Simulation summary

SrMnPtAs2 [F222] was studied in PBEsol+DMFT, where its long-time d-shell moment in the paramagnet (maximum over sites) equals 3.212 Bohr magnetons and its largest instantaneous d-shell magnetic moment equals 3.437 Bohr magnetons.